LaPtIn4Ga2 (P4/mmm, tetragonal); DFT-r2SCAN; volumetric mass density: 8.465 g/cm³; mean nearest-neighbor separation: 2.759 Å; lattice parameter a: 4.590 Å; unit cell dimension c: 8.684 Å; ⟨d_NN⟩ (Pt site, 8-fold coordination): 2.765 Å